Q: What does HSE06 give for In2Ge2O7 (indium digermanate) [No. 12] (at 9 GPa)?
A: The effective mass of electrons is 0.30 m₀.

Task: estimate the PBEsol result for Cd3Sn2Se2Te3 [No. 12].
Answer: softest optical mode frequency at q = 0 (negative if unstable) 17.35 cm⁻¹

Q: What does PBEsol+D3(BJ) give for Na9NTe3 [Pm-3m]?
A: The G_VRH is 16.26 GPa, the aggregate Young's modulus Y (VRH) is 40.62 GPa, the C11 is 44.31 GPa, the C12 is 18.29 GPa and the C44 is 18.88 GPa.

Q: What does SOGGA give for FePt2Zn [P4/mmm] (+2.4% biaxial strain in the (001) plane, other dimensions held)?
A: The total magnetic moment per atom is 0.88 μ_B/atom.